compound	case	functional	remark	equilibrium charge state over the entire bandgap of amorphous InGaZnO4 [e]
Al_Ga near the a-SiO2/a-InGaZnO4 interface (model 2)	2.3 angstroms inside the InGaZnO4 (amorphous) from interface 1	DFT-HSE06	one site in one model; shallow levels aren't counted	0.00